HfZrS2TeSe in P3m1, 2 + 2 superlattice by PBE+D3(BJ) (remark: doubtful: the cells may differ in a second way, such as a distortion that only some of them made, so their differences needn't come from the stated change) => average nearest-neighbor distance around Hf (CN = 3) 2.534 Å, average nearest-neighbor distance around Zr (CN = 3) 2.547 Å